Calculated properties

Formula & Space group & Case & experimental value & Method & Remark & Result \\
\hline
Ni adatom on Ni/Si-terminated δ-Ni2Si(101) & - & non-reconstructed surface, lowest-γ termination & - & r2SCAN + transition-state theory with r2SCAN vibrations & this method missed its lab check on pure metals' adatoms; a lower path may exist; may include the magnetism of the slab's underside; uses lower magnetic states in which it wasn't relaxed & log10 D_defect (cm²/s) at 300 °C, ⊥ [010] -11.8; log₁₀ δD (surface mass transport, cm³/s, 100 °C, across [010], stoichiometric) -34.2; log₁₀ δD (surface mass transport, cm³/s, 300 °C, across [010], stoichiometric) -25.3; log₁₀ δD (surface mass transport, cm³/s, 400 °C, across [010], stoichiometric) -22.9 \\
wet acid-etch step hydrolysing the Hf-O bond of Hf(OSiH3)2(OH)-OSiH3, a cluster model of Hf silicate, with H3O⁺ in water & - & 3 extra explicit H2O, [etchant] = 1 M, hydrolysis pathway & - & r2SCAN-D4/SMD//B3LYP-D4 & this method missed its lab check; the change with temperature is unreliable; the metal has fewer neighbors than in many solids, so may react far more easily than its film; the metal may hold too few waters; ωB97M-V's barriers on metals are below measured ones; forms with a further bridge, which can be much lower, were left out & base-10 logarithm of the per-bond Eyring rate in s⁻¹ at 80 °C and an etchant concentration of 1 mol L⁻¹ 3.8; base-10 logarithm of the per-bond Eyring rate in s⁻¹ at 160 °C and an etchant concentration of 1 mol L⁻¹ 5.4 \\
AlTa2C & No. 194 & calcium-on-tantalum substitution (CaTa) & - & r2SCAN & not checked against measurements & dissolution energy of Ca with elemental bulk Ca and Ta as reference states 1.98 eV \\
amorphous InGaZnO_x (In/Ga/Zn molar ratio 10/1/1) & - & O atom (bonded to 3 In and 1 Zn; 3.56 Å from the defect) at an O vacancy with one H 2.6 Å away (charge -1; as H on metal; the missing O was bonded to 3 In; the metals nearest to the vacant site are In at 1.9 Å, In at 2.2 Å, In at 2.3 Å, In at 2.9 Å and Zn at 3.2 Å) & - & r2SCAN & not checked against measurements; a learned potential made the glass; it may ionize in a larger cell; metals trap two of the electrons, and in HSE06 such forms are almost never as stable as charge +1; without the cell's charged background, about 0.2 eV higher per unit of positive charge; with the core hole its sign may differ & ΔEB(O 1s, initial state) with respect to the pristine-film O average 0.12 eV; initial-state ΔBE(O 1s) vs. the same atom without the defect -0.25 eV \\
amorphous In-Zn oxide (In:Zn = 1:1) & - & O atom (bonded to 4 In; 3.45 Å from the defect) at interstitial H (charge -1; as a hydroxyl; nearest metals Zn at 2.5 Å, Zn at 2.7 Å, In at 2.8 Å, In at 2.8 Å and In at 3.0 Å) & - & r2SCAN & not checked against measurements; a learned potential made the glass; it may ionize in a larger cell; metals trap two of the electrons, and in HSE06 such forms are almost never as stable as charge +1; without the cell's charged background, about 0.2 eV higher per unit of positive charge; with the core hole its sign may differ & ΔEB(O 1s, initial state) with respect to the pristine-film O average -0.15 eV; initial-state ΔBE(O 1s) vs. the same atom without the defect 0.02 eV \\
o-hafnium oxide & No. 29 & fluorine-on-oxygen substitution complexed with a fluorine-on-oxygen substitution (FO–FO), charge -1, spin 1/2, on the O site with 3 Hf at a mean 2.10 Å and the O site with 4 Hf at a mean 2.18 Å, about C1 symmetry, nucleus: Hf with 6 O at 2.13 to 2.23 Å and 1 F at 2.30 Å, 3.31 Å from the atom with the most spin & - & HSE06 & this charge is never the stable one; the electron may be partly the host's own & Voronoi atomic spin population ρ 0.061 electrons; d contribution to the site's PAW-sphere spin magnetisation 0.046 electrons \\
corundum (alumina) & - & chlorine-on-oxygen substitution complexed with a zinc-on-aluminum substitution (ClO–ZnAl), charge +1, spin 1/2, about C1 symmetry, nucleus: Al with 6 O at 1.85 to 1.96 Å, 1.96 Å from the atom with the most spin & - & PBEsol on HSE06 geometries & - & ²⁷Al nuclear quadrupole coupling constant (NQCC) 3.59 MHz; Voronoi atomic spin population ρ -0.003 electrons \\
bare InP(110) & - & etch step *PH2 + *PH → *P + PH3(g) (PH3 forming from PH2 and a neighbouring PH; once the site has reacted with 3 HCl), 1.47 nm² cell & - & rev-vdW-DF2//r2SCAN+rVV10 & not checked against measurements; a better way to the gas may need less; the reference surface relaxed to a lower form & desorption energy (E_des) of the gas-phase product 1.02 eV \\
bare InAs(110) facet & - & reaction H2 → H* + H* (dissociative adsorption), 1.57 nm² surface cell & - & RPBE//r2SCAN+rVV10 & not checked against measurements & adsorption energy prior to reaction, negative for binding 0.05 eV; energy change on going from the separated reactants to the product 0.76 eV; E_rxn at the most stable site found (product vs. separated reactants) 0.36 eV \\
cubic rocksalt (B1) AlN with magnesium and tungsten substituting 6.25% and 2.08% of the cations, respectively & - & σ = 0, single SQS configuration, Al44Mg3WN48 & - & HSE06 on r2SCAN+rVV10 geometries & not checked against measurements & E_VBM − E_VBM(wurtzite), aligned at the anions 0.61 eV; lowest unoccupied level relative to that of the wurtzite phase, aligned at the anions -0.02 eV \\
trimolybdenum silicide & No. 223 & interstitial iron (Fe_i) diffusion & - & PBEsol on r2SCAN geometries & - & transition-state iron magnetic moment 0 μ_B \\
first intermediate in the aqueous cleavage of the Si-O bond of Si(OH)2-O in the ring Si(OH)2O(SiH2O)3 (a cluster model of SiO2) by H3PO4 with H3O⁺ & - & 3 further explicit waters, etchant at 1 mol/L, its parts already together, associative path; at this point: adduct & - & ωB97M-V/SMD//B3LYP-D4 & - & Wiberg bond index (WBI) for the Si-O bond to the departing group 0.70; IAO net charge q(Si) of the central atom 1.90 e; net atomic charge of the leaving O from IAO population analysis -1.01 e \\
gaseous Ni(CO)3(SMe2) & - & name: tricarbonyl(dimethyl sulfide)nickel & - & binary-encounter-Bethe (BEB) theory on G0W0 levels//ωB97X-D3(BJ) & not checked against measurements & total electron ionization cross section at 8 eV 0.0729 Å²; total electron ionization cross section at 10 eV 0.658 Å²; total electron ionization cross section at 12 eV 1.40 Å²; total electron ionization cross section at 15 eV 2.71 Å²; total electron ionization cross section at 20 eV 6.86 Å²; total electron ionization cross section at 30 eV 13.8 Å² \\
cubic scandium oxide & No. 206 & rhenium-on-scandium substitution (ReSc), lattice site of multiplicity 8 and Wyckoff letter a, bonded to 6 O, bond lengths averaging 2.12 Å & - & r2SCAN with HSE06 band edges & - & ZPL (e⁻ capture at q = +2) 3.46 eV; relaxation energy for electron capture in charge state +2 0.89 eV; mean phonon energy Eph for capture of an electron by the +2 charge state 82 meV; Huang–Rhys factor S (lower bound, electron capture, q = +2) 10.9; classical NMP barrier (e⁻ capture, initial charge state +2) 1.85 eV; spectral width of the emission at T = 300 K (e⁻ capture, initial q = +2) 0.67 eV \\
amorphous InGaZnO_x (In/Ga/Zn molar ratio 2/1/3) & - & In atom (bonded to 5 O; 3.96 Å from the defect) at interstitial H (charge -1; as H on metal; nearest metals Zn at 1.7 Å, In at 1.8 Å, Zn at 2.7 Å, Zn at 2.8 Å and Zn at 3.0 Å) & - & LAK on r2SCAN geometries & such values missed their lab check, which had only other elements; a learned potential made the glass; usually not the lowest form at this charge; includes a lasting rearrangement of the glass & ¹¹⁵In NQCC (C_Q) 54 MHz \\
aluminum nitride & - & yttrium-on-aluminum substitution complexed with an yttrium-on-aluminum substitution (YAl–YAl), charge -1, spin 1/2, about Cs symmetry, nucleus: Al with 4 N at 1.82 to 1.91 Å, 3.13 Å from the atom with the most spin, mean of 2 alike & - & HSE06 & the isotropic part lacks core polarization & isotropic hyperfine parameter a for ²⁷Al 21.9 MHz; axial part b of the aluminum-27 hyperfine interaction (A∥ = A_iso + 2b) 0.92 MHz \\
the reaction CH3CH2I* → CH2CH2I* + H* on Ru(0001) precovered with 1.3 dmpd per nm² & - & 1.59 nm² cell, dmpd: 2,4-dimethylpentadienyl & - & RPBE//rev-vdW-DF2 & the saddle is mainly another motion than the bond's breaking; a reactant or product has no intact minimum; the clean surface's cell may differ in width; the clean surface's value is doubtful; further bonds break past the saddle & transition-state energy relative to that on the clean surface, both referenced to the gas phase 0.28 eV \\
diamond-cubic Ge & Fd-3m & Cd on Ge's site, in its lowest form at each charge & Ge (Fd-3m): defect level above the valence band 0.06 eV (for Cd, double acceptor, first ionisation level) & DD-r2SCAN & - & (-/2-) level relative to the valence band maximum 0.24 eV; shift per unit pressure of the (-1/-2) defect level measured from the valence band edge, ET − EV 9 meV/GPa; d[EC − ε(-1/-2)]/dP 39 meV/GPa \\
polar orthorhombic (Pca21) Hf0.5Zr0.5O2 with Sr on 6.25% of the cation sites and compensating vacancies on 3.12% of the O sites & - & clamped to the polar phase's (001) plane at 0% biaxial strain, in its own lowest orientation, one quasi-random Hf15Zr15Sr2O62 cell & - & r2SCAN+rVV10 & - & effective coordination number of oxygen 3.3; average bond length of O 2.134 Å \\
atomic Co adsorbed on Al/Co-terminated CoAl(110) precovered with 6.6 Cl per nm² & - & surface cell area 0.91 nm² & - & RPBE//rev-vdW-DF2 & the same calculation in rev-vdW-DF2 missed its lab check on clean surfaces; may include the slab's own magnetism; the program warned about an electronic state & ΔE_ads relative to the clean surface (positive = weaker adsorption) 0.04 eV \\
gas-phase ligand exchange Cu(P(CH3)3)(acac) + SiH3N(CH3)2 → Cu(N(CH3)2)(P(CH3)3) + SiH3OC(CH3)(CHC(CH3)(O)) & - & acac: acetylacetonate & - & transition-state theory with Eckart tunneling on ωB97M-V//ωB97X-D3(BJ) & not checked against measurements; in ωB97M-V at 300 °C it's limited by the products' separation, so only an upper bound & common logarithm of the limiting high-pressure reaction probability per collision at 100 °C -16.6; common logarithm of the limiting high-pressure reaction probability per collision at 200 °C -13.1; common logarithm of the limiting high-pressure reaction probability per collision at 300 °C -10.9; common logarithm of the limiting high-pressure reaction probability per collision at 400 °C -9.9 \\
rock salt lead selenide & No. 225 & hafnium-on-lead substitution (HfPb) & - & HSE06 & - & minimum Hf–Se interatomic distance in charge state +2 2.70 Å; Hf off-site displacement, q = +2 0.01 Å \\
amorphous InGaZnO_x (In/Ga/Zn molar ratio 1/4/1) & - & Ga atom (with a share of the trapped electrons; neighbours O at 1.86, 1.94 and 2.00 Å; nearest metal Ga at 2.49 Å; 2.25 Å from the defect) at an O vacancy (charge 0; the missing O was bonded to 3 Ga; nearest metals Ga at 2.2 Å, Ga at 2.3 Å, Ga at 2.3 Å, Zn at 2.8 Å and Ga at 3.1 Å) & - & r2SCAN & not checked against measurements; a learned potential made the glass; includes a lasting rearrangement of the glass; with the core hole its sign may differ & ΔEB(Ga 1s, initial state) with respect to the pristine-film Ga average 0.10 eV; initial-state ΔBE(Ga 1s) vs. the same atom without the defect 0.32 eV \\
reaction Al(hfac)I2* → AlI2* + hfac* on Al/Cu-terminated θ-CuAl2(101) & - & hfac: hexafluoroacetylacetonate & - & harmonic transition-state theory on optB88-vdW//rev-vdW-DF2 & the same calculation in rev-vdW-DF2 missed its lab check on barriers; the surface itself rearranges; DFT didn't follow the whole path & 300 °C reverse rate constant per site at unit coverages, log10(k/s⁻¹) 10.3 \\
B diffusion along the Σ5 (001) twist GB in fcc Rh & - & - & - & RPBE & the same calculation in r2SCAN missed its lab check & excess energy of B on a substitutional site over the most favorable B configuration there 1.13 eV \\
amorphous oxide of Ga and Zn in the atomic ratio 1:5 & - & O atom (bonded to 4 Zn at 1.89 to 2.34 Å), quenched sample no. 3, free of defects & - & r2SCAN with semicore states & such values missed their lab check; a learned potential made the glass & ¹⁷O quadrupolar coupling constant C_Q 2.00 MHz \\
bare (110)-oriented GaP substrate & - & etch step *GaBr2 + Br2(g) → *GaBr2-Br + Br (on 1 P), where Br is shared with Ga (Br2 splitting its Br-Br bond; once the site has reacted with 2 Br2), 1.25 nm² surface cell & - & r2SCAN+rVV10 & the molecule first splits at other atoms; the saddle covers only a later part of the step & Ga-Br distance at the transition state (a bond that the reaction forms) 2.86 Å; TS bond distance of the Br–Br bond cleaved in the reaction 3.65 Å \\
silicon & - & gallium on a lattice site complexed with a cobalt interstitial (Ga_Si–Co_i), charge 0, spin 1, about C3v symmetry, nucleus: Co with 1 Ga at 2.43 Å and 9 Si at 2.45 to 2.76 Å, part of the defect and with the most spin & - & PBEsol on HSE06 geometries & transition-metal guests' couplings missed their lab check; the orbital term is left out, and may be large & isotropic hyperfine coupling constant of ⁵⁹Co -95.5 MHz; anisotropic ⁵⁹Co hyperfine parameter b (A∥ = a + 2b) 14.6 MHz \\
wurtzite GaN & P63mc & B on Ga's site next to Ca on Ga's site, charge 0, Cs symmetry, local vibrational mode: the 9th highest of 9, in a phonon gap & - & r2SCAN & its lab check passed, but had no case like this & ω_harm 434 1/cm; harmonic local-mode frequency with boron-10 substituted for the defect's boron-11 atom 437 1/cm \\
gaseous Cu(thd) & - & name: (2,2,6,6-tetramethyl-3,5-heptanedionato)copper & - & binary-encounter-Bethe (BEB) theory on G0W0 levels//ωB97X-D3(BJ) & not checked against measurements & total electron ionization cross section at 8 eV 0.00295 Å²; total electron ionization cross section at 10 eV 0.456 Å²; total electron ionization cross section at 12 eV 1.39 Å²; total electron ionization cross section at 15 eV 4.77 Å²; total electron ionization cross section at 20 eV 12.6 Å²; total electron ionization cross section at 30 eV 24.2 Å² \\
GaF3(01-12) at its fivefold site & - & ligand transfer F* + HI → I* + HF, which hands I to a top Ga atom (originally bonded to 5 F), 2.01 nm² surface cell & - & r2SCAN+rVV10 & the saddle may be that of another motion & zero-point vibrational energy correction to the barrier from the adsorbed state 0.06 eV; zero-point contribution to the energy of the transition state above the separated reactants 0.11 eV \\
hexagonal lanthanum oxide & - & cobalt-on-lanthanum substitution (CoLa), charge +1, spin 5/2, about C3v symmetry, nucleus: O with 1 Co at 1.84 Å and 3 La at 2.40 Å, 1.84 Å from the atom with the most spin & - & r2SCAN on HSE06 geometries & in a test radical the isotropic part was over 25% off the all-electron value & Fermi contact hyperfine coupling a_iso of ¹⁷O -16.5 MHz; anisotropic part b of the ¹⁷O hyperfine interaction (A∥ = a_iso + 2b) -4.50 MHz \\